DFT results

When HfZrSnSiO8 [Pmmm] is calculated with MACE-MPA-0 (machine-learned potential), the atomic volume is 11.7 Å³ per atom. We ran PBE on Ga2PSb [P3m1] (-2% biaxial strain in the (0001) plane) and found that its atomic volume is 24.4 Å³ per atom.